{"formula": "α-quartz GeO2", "sg": "P3121", "case": "neutral O vacancy, 27-atom cell", "xc": "PBEsol", "mean outward displacement of first-shell atoms from the defect site [Å]": -0.277, "largest atomic shift in the host crystal [Å]": 0.362}
{"formula": "Cd4Mg2S5Te", "sg": "P3m1", "case": "neutral Te vacancy, 48-atom cell", "xc": "PBE", "mean outward displacement of first-shell atoms from the defect site [Å]": -0.247, "largest atomic shift in the host crystal [Å]": 0.488}
{"formula": "orthorhombic WMo2Si6", "sg": "C222", "case": "neutral silicon-on-tungsten antisite, 36-atom cell", "xc": "PBEsol", "mean outward displacement of first-shell atoms from the defect site [Å]": -0.011, "largest atomic shift in the host crystal [Å]": 0.044}
{"formula": "rhombohedral LaNi2Si", "sg": "R-3m", "case": "neutral vacant lanthanum site, 32-atom cell", "xc": "r2SCAN", "mean outward displacement of first-shell atoms from the defect site [Å]": -0.007, "largest atomic shift in the host crystal [Å]": 0.217}
{"formula": "cubic TaRu3", "sg": "Pm-3m", "case": "neutral vacant ruthenium site, 32-atom cell", "xc": "PBEsol", "mean outward displacement of first-shell atoms from the defect site [Å]": -0.018, "largest atomic shift in the host crystal [Å]": 0.034}
{"formula": "trigonal Ti2VCN2", "sg": "P3m1", "case": "neutral vacant titanium site (next to 6 N), 24-atom cell", "xc": "PBEsol", "mean outward displacement of first-shell atoms from the defect site [Å]": 0.053, "largest atomic shift in the host crystal [Å]": 0.117}
{"formula": "rhombohedral TiSn3S8", "sg": "R-3m", "case": "neutral vacant sulfur site (next to 3 Sn), 24-atom cell", "xc": "PBEsol", "mean outward displacement of first-shell atoms from the defect site [Å]": 0.054, "largest atomic shift in the host crystal [Å]": 0.530}
{"formula": "monoclinic NaLiTaNbO6", "sg": "C2", "case": "neutral vacant oxygen site (site 2 of 3), 30-atom cell", "xc": "PBEsol", "mean outward displacement of first-shell atoms from the defect site [Å]": 0.043, "largest atomic shift in the host crystal [Å]": 0.198}
{"formula": "ZrTiO4", "sg": "Pc", "case": "neutral O vacancy (site 3 of 4), 24-atom cell", "xc": "r2SCAN", "mean outward displacement of first-shell atoms from the defect site [Å]": 0.017, "largest atomic shift in the host crystal [Å]": 0.201}
{"formula": "MgZn2O3", "sg": "P63mc", "case": "neutral O vacancy (next to 1 Mg and 3 Zn), 36-atom cell", "xc": "PBE", "mean outward displacement of first-shell atoms from the defect site [Å]": -0.121, "largest atomic shift in the host crystal [Å]": 0.181}
{"formula": "zinc blende hafnium(IV) carbide", "sg": "F-43m", "case": "neutral vacant hafnium site, 32-atom cell", "xc": "r2SCAN", "mean outward displacement of first-shell atoms from the defect site [Å]": 0.327, "largest atomic shift in the host crystal [Å]": 0.327}
{"formula": "orthorhombic TiHf2Si6", "sg": "C222", "case": "neutral vacant hafnium site, 36-atom cell", "xc": "PBEsol", "mean outward displacement of first-shell atoms from the defect site [Å]": -0.052, "largest atomic shift in the host crystal [Å]": 0.152}
{"formula": "CdHgTe2", "sg": "P3m1", "case": "neutral Te vacancy (next to 3 Cd and 1 Hg), 36-atom cell", "xc": "PBEsol", "mean outward displacement of first-shell atoms from the defect site [Å]": -0.648, "largest atomic shift in the host crystal [Å]": 3.824}
{"formula": "tetragonal AlNbO4 (aluminum orthoniobate)", "sg": "I-4m2", "case": "neutral aluminum-on-niobium antisite, 30-atom cell", "xc": "r2SCAN", "mean outward displacement of first-shell atoms from the defect site [Å]": -0.020, "largest atomic shift in the host crystal [Å]": 0.098}
{"formula": "monoclinic TiSi2O6", "sg": "C2", "case": "neutral silicon-on-titanium antisite, 36-atom cell", "xc": "PBE", "mean outward displacement of first-shell atoms from the defect site [Å]": -0.178, "largest atomic shift in the host crystal [Å]": 0.298}
{"formula": "trigonal In3GaTe4", "sg": "P3m1", "case": "neutral vacant indium site (site 1 of 3), 32-atom cell", "xc": "PBE+D3(BJ)", "mean outward displacement of first-shell atoms from the defect site [Å]": -0.665, "largest atomic shift in the host crystal [Å]": 1.524}
{"formula": "rhombohedral YInGa2O6", "sg": "R3", "case": "neutral yttrium-on-indium antisite, 40-atom cell", "xc": "PBE", "mean outward displacement of first-shell atoms from the defect site [Å]": 0.042, "largest atomic shift in the host crystal [Å]": 0.073}
{"formula": "trigonal MgCd3Zn2O6", "sg": "P3m1", "case": "neutral cadmium-on-zinc antisite (site 1 of 2), 36-atom cell", "xc": "r2SCAN", "mean outward displacement of first-shell atoms from the defect site [Å]": 0.192, "largest atomic shift in the host crystal [Å]": 0.232}
{"formula": "Hf4C3N", "sg": "Pm-3m", "case": "neutral N-on-C antisite, 32-atom cell", "xc": "r2SCAN", "mean outward displacement of first-shell atoms from the defect site [Å]": 0.016, "largest atomic shift in the host crystal [Å]": 0.021}
{"formula": "rhombohedral In3AlO6", "sg": "R3", "case": "neutral vacant oxygen site (site 1 of 2), 40-atom cell", "xc": "PBE", "mean outward displacement of first-shell atoms from the defect site [Å]": -0.066, "largest atomic shift in the host crystal [Å]": 0.368}
{"formula": "Ge3Si", "sg": "P3m1", "case": "neutral Ge-on-Si antisite (site 2 of 2), 32-atom cell", "xc": "PBEsol", "mean outward displacement of first-shell atoms from the defect site [Å]": 0.034, "largest atomic shift in the host crystal [Å]": 0.041}
{"formula": "tetragonal RuCuAl4", "sg": "I422", "case": "neutral ruthenium-on-copper antisite, 24-atom cell", "xc": "PBEsol", "mean outward displacement of first-shell atoms from the defect site [Å]": 0.003, "largest atomic shift in the host crystal [Å]": 0.077}
{"formula": "rhombohedral In2GaAlO6", "sg": "R3", "case": "neutral aluminum-on-gallium antisite, 40-atom cell", "xc": "PBE", "mean outward displacement of first-shell atoms from the defect site [Å]": -0.059, "largest atomic shift in the host crystal [Å]": 0.071}
{"formula": "cubic CsKTeCl6", "sg": "F-43m", "case": "neutral vacant cesium site, 36-atom cell", "xc": "PBE", "mean outward displacement of first-shell atoms from the defect site [Å]": 0.013, "largest atomic shift in the host crystal [Å]": 0.045}